First-principles data

Al₅InN₆ [P3m1, no. 156], carbon atom occupying a nitrogen lattice site (site 2 of 6), 5.56% C-doped by PBEsol (remark: doubtful: the moment doesn't fit the electron count, so bands are partly filled on this k-mesh) → net spin moment of the cell 0.576 μB, largest spin moment on one atom 0.168 μB
Mg4IrCu [P4/mmm], (101) surface, 9.1 Å film by HSE03 (remark: doubtful: it includes the strain energy of another functional's geometry) → surface energy 1.17 J/m2
PdTa [P4/mmm, no. 123] by OFR2 → density of states within about 0.2 eV of the Fermi level 0.761 states/eV per atom, mean Fermi velocity 5.299 10⁵ m/s
Ir₃Mo₂PtW₂ [Pmm2, no. 25], neutral molybdenum vacancy defect, 32-site supercell by r2SCAN → density of states within about 0.4 eV of the Fermi level 0.669 states/eV per atom
InO₈V₂Y [I4̄m2, no. 119] by r2SCAN+D3(BJ)-ATM → mean electron effective mass 2.03 m_e
Ge₂IrMo₂Ni [P4̄m2, no. 115] by PBEsol (remark: without LO-TO splitting) → highest zone-center phonon frequency 285 cm-1
Br₃CsPd(010) surface [C2/m, no. 12], 10.7 Å slab by r2SCAN → ionization energy 6.44 eV
GaRhTiV(110) surface [F4̄3m, no. 216], 10.8 Å slab by HSE06 → largest spin moment on one atom 2.535 μB
Cu₄MnTe₄ [I4̄2m, no. 121] by LDA → density of states within about 0.4 eV of the Fermi level 0.472 states/eV per atom, spin polarisation near the Fermi level 32.51 %, largest spin moment on one atom 3.481 μB
NbTi [I4/mmm, no. 139], neutral titanium-on-niobium antisite defect (site 2 of 2), 32-site supercell by PBEsol → density of states within about 0.4 eV of the Fermi level 1.615 states/eV per atom
BiFeO₄ [Cmmm, no. 65] by HSE12 → largest spin moment on one atom 4.260 μB
S₂Se₂SnV [P3̄m1, no. 164], antimony atom occupying a tin lattice site, 1-in-4 replacement by r2SCAN → density of states within about 0.4 eV of the Fermi level 0.398 states/eV per atom, spin polarisation near the Fermi level 66.07 %, net spin moment of the cell 4.427 μB, largest spin moment on one atom 1.411 μB
B20 MnSi(001) surface, 6.7 Å slab by PBEsol → mean distance to the nearest neighbour 2.325 Å, distance between the film's outermost nuclei 5.264 Å, shortest distance between two atoms 2.305 Å
Ba₈Ga₂Zn [P1̄, no. 2] by r2SCAN → density of states within about 0.4 eV of the Fermi level 0.956 states/eV per atom
Zr3RuZn2 [P4/mmm] by HSE06 → volume 18.0 Å³/atom
ScZr₈, (101̄0)-oriented film, ~7 Å thick ({11-20} of the parent hexagonal lattice), outermost Zr replaced by Ti by HSE06 → density of states within about 0.2 eV of the Fermi level 0.506 states/eV per atom, spin polarisation near the Fermi level -8.44 %, largest spin moment on one atom 1.539 μB